DFT results

Crystal; Symmetry; Functional; Volume per atom [A^3/atom]
BaAlSiH; P3m1; PET-OMat-S (machine-learned potential); 21